* ZrO2(-111) (monoclinic, hydroxylated, bridging OH at 4.5 nm⁻²), Cl atom (in C10H10ClHf; bonded to Hf; accepting an H bond from O) of reacted HfCp2Cl2 (split into C10H10ClHf (on O) and Cl (on Zr)), areal coverage of 0.75 per square nanometer: PBEsol ΔSCF on r²SCAN+rVV10 geometries (remark: not checked against measurements; other products may be lower) core-level Cl 2p3/2 binding-energy shift (relative to Cl bonded to Hf in gaseous HfCp2Cl2) -0.51 eV
* α-cristobalite SiO2 (101) with silanol number α_OH = 4.9 nm⁻² (single silanols), Cl atom (bonded to 2 Al) of intact adsorbed [AlMe2Cl]2, areal coverage of 0.61 per square nanometer: PBEsol ΔSCF on r²SCAN+rVV10 geometries (remark: not checked against measurements; partly dissociated, with a bond stretched by over 18%) core-level Cl 2p3/2 binding-energy shift (relative to Cl bonded to 2 Al in gaseous [AlMe2Cl]2) -0.80 eV
* HfO2(001) (monoclinic, hydroxylated, bridging OH at 7.6 nm⁻²), Cl atom (bonded to Si; one of 2 alike) of intact adsorbed SiCl4, areal coverage of 0.95 per square nanometer: PBEsol ΔSCF on r²SCAN+rVV10 geometries (remark: not checked against measurements) Cl 2p3/2 XPS chemical shift referenced to the Cl atom bonded to Si in the free SiCl4 molecule -1.80 eV
* bare Si(100), with buckled dimers (p(2×2)), Cl atom (in Cl2Si; bonded to Si; one of 2 alike) of the adsorbed product of the step SiCl3* → SiCl2* + Cl* (earlier: Si2Cl6 dissociates at its bond to SiCl3; SiCl3 = trichlorosilyl), coverage 0.85 per nm²: HSE06 ΔSCF on r²SCAN+rVV10 geometries (remark: not checked against measurements; the product may have lower forms) Cl 2p3/2 XPS chemical shift referenced to the Cl atom bonded to Si in the free Si2Cl6 molecule -2.29 eV
* clean anatase-TiO2(101) slab, Cl atom (in ClH2Si; bonded to Si, and to Ti of the surface) of reacted SiH2Cl2 (split into ClH2Si (on O and Ti) and Cl (on Ti)), areal coverage of 0.86 per square nanometer: PBEsol ΔSCF on r²SCAN+rVV10 geometries (remark: not checked against measurements; other products may be lower) Cl 2p3/2 XPS chemical shift referenced to the Cl atom bonded to Si in the free SiH2Cl2 molecule -1.50 eV
* dimerized Ge(100) (2×1) fully covered by SH/H pairs, one per dimer, with the SH groups in line along one side of the row, Cl atom (in Cl3Hf; bonded to Hf; Cl-Hf 2.38 Å; one of 2 alike) of the adsorbed product of the step S-H* + HfCl4 → S-HfCl3* + HCl, areal coverage of 0.78 per square nanometer: PBEsol ΔSCF on r²SCAN+rVV10 geometries (remark: not checked against measurements; the product may have lower forms) Cl 2p3/2 XPS chemical shift referenced to the Cl atom bonded to Hf in the free HfCl4 molecule -2.56 eV
* bare Pt(111) slab, Cl atom (bonded to 3 Pt of the surface; one of 2 alike) of the adsorbed product of the step TiCl3* → TiCl2* + Cl* (earlier: TiCl4 dissociates at its bond to Cl), areal coverage of 0.94 per square nanometer: r²SCAN ΔSCF on r²SCAN+rVV10 geometries (remark: not checked against measurements; the program warned about the relaxation's electronic state; the product may have lower forms) ΔBE(Cl 2p3/2) vs. Cl bonded to Ti in TiCl4(g) (adsorbate-free surface work function Φ added) -1.93 eV, Cl 2p3/2 BE shift, initial-state part (adsorbate-free surface WF added, reference: Cl bonded to Ti in gas-phase TiCl4) 1.29 eV, electronic relaxation part of the work-function-corrected chlorine 2p3/2 XPS shift vs. Cl attached to Ti in TiCl4 vapour (Φ of the adsorbate-free surface added) -3.22 eV